| Formula | Case | Functional | Remark | Reactive adsorption energy from the gas (negative if exothermic) [eV] |
|---|---|---|---|---|
| AlMe2Cl adsorbed on bare Si(100), with buckled dimers (p(2×2)) | coverage 0.85 per nm², reacted: split into AlCH3Cl (on Si) and CH3 (on Si), 1 Al-C bond opened | ωB97M-V//r²SCAN+rVV10 | the same calculation in r2SCAN+rVV10 missed its lab check; counts from the monomer, though the vapour can be largely dimers; other products may be lower | -2.75 |
| C2H4 adsorbed on non-crystalline SiO2 after drying, with strained, exposed Si atoms and 1.4 free OH per square nanometre | coverage 0.69 per nm², reacted: 1 of its C on 1 Si, 1 of its C on 1 O, inserted into a surface bond, and in the surface 1 Si-O bond opened | r²SCAN+rVV10 | this method missed its lab check; one small patch, and a learned potential made the glass; the surface is metastable, as it has a lower form; other products may be lower | -1.69 |
| HCl on AlN(10-10) with full NH2 coverage of the top Al atoms and full H coverage of the top N atoms (one per atom) | coverage 1.08 per nm², reacted: split into Cl (unbound) and H (on N), 1 Cl-H bond opened | HSE06-D3//r²SCAN+rVV10 | not checked against measurements; other products may be lower | -1.58 |
| MeSO3H adsorbed on amorphous HfO2 with 6.7 OH per nm² | coverage 0.84 per nm², reacted: split into CH3SO3 (on Hf) and H (on O), 1 O-H bond opened | r²SCAN+rVV10 | not checked against measurements; one small patch, and a learned potential made the glass; other products may be lower | -2.33 |
| HfI4 on clean Ir(111) | coverage 0.98 per nm², reacted: split into HfI3 (on Ir) and I (on Ir), 1 Hf-I bond opened | r²SCAN+rVV10 | this method missed its lab check; other products may be lower | -4.55 |
| RuCp2 adsorbed on bare TiN(111), ending in Ti | coverage 1.08 per nm², reacted: split into RuC10H8 (on Ti) and 2 × H (on Ti), 2 Ru-C and 2 C-H bonds opened | vdW-DF2 | the same calculation in r2SCAN+rVV10 missed its lab check; other products may be lower | -5.47 |
| SiCl4 on F-passivated α-Al2O3(1-102) with 8.2 terminal and 8.2 bridging F per nm² | coverage 0.82 per nm², reacted: split into SiCl3 (on F) and Cl (on Al), 1 Si-Cl bond opened | RPBE-D3//r²SCAN+rVV10 | not checked against measurements; the surface is metastable, as it has a lower form; other products may be lower | -1.43 |
| Si(nPr)Cl3 adsorbed on Ru(0001), with a quarter layer of O in hcp hollows (2×2) | coverage 0.99 per nm², reacted: split into SiC3H7Cl (on O and Ru) and 2 × Cl (on Ru), 2 Si-Cl bonds opened | rev-vdW-DF2 | not checked against measurements; other products may be lower | -2.56 |
| AsH3 on clean Ge(100)-p(2×2) with buckled dimers | coverage 0.78 per nm², reacted: split into AsH2 (on Ge) and H (on Ge), 1 As-H bond opened | RPBE-D3//r²SCAN+rVV10 | the same calculation in r2SCAN+rVV10 missed its lab check; other products may be lower | -1.18 |
| PH3 adsorbed on bare W(110) | coverage 0.88 per nm², reacted: split into PH (on W) and 2 × H (on W), 2 P-H bonds opened | RPBE | the same calculation in r2SCAN+rVV10 missed its lab check; other products may be lower | -3.31 |
| SiH4 adsorbed on bare amorphous InGaZnO4 | coverage 0.86 per nm², reacted: split into SiH3 (on O) and H (on Ga), 1 Si-H bond opened | r²SCAN+rVV10 | not checked against measurements; one small patch, and a learned potential made the glass; other products may be lower | -2.08 |
| B2H6 on clean Mo(110) | coverage 0.89 per nm², reacted: split into B2H5 (on Mo) and H (on Mo), 2 B-H bonds opened | vdW-DF2 | the same calculation in r2SCAN+rVV10 missed its lab check | -2.00 |
| AlMeCl2 adsorbed on bare CoSi2(111), ending in a Si-Co-Si trilayer | coverage 0.91 per nm², reacted: split into AlCl2 (on Co) and CH3 (on Si), 1 Al-C bond opened | rev-vdW-DF2 | not checked against measurements; counts from the monomer, though the vapour can be largely dimers; other products may be lower | -1.89 |
| Br2 adsorbate on a clean TiSi2(001) substrate (C54 phase) | coverage 0.64 per nm², reacted: split into 2 × Br (on Ti), 1 Br-Br bond opened | RPBE | not checked against measurements; the thin slab distorts; the surface is metastable, as it has a lower form | -4.37 |
| Si2H6 adsorbed on bare Ti(0001) | coverage 0.84 per nm², reacted: split into Si2H2 (on Ti) and 4 × H (on Ti), 4 Si-H bonds opened | RPBE | the same calculation in r2SCAN+rVV10 missed its lab check; may include a change of the slab's magnetic state; the slab's magnetism is unchecked | -5.89 |
| MoF6 on fluorinated wurtzite ZnO(10-10) with 11.9 F/nm² | coverage 0.75 per nm², reacted: split into MoOF5 (with O from the surface, on Zn) and F (on Zn), 1 Mo-F bond opened | RPBE-D3//r²SCAN+rVV10 | not checked against measurements; the surface is metastable, as it has a lower form; other products may be lower | -1.00 |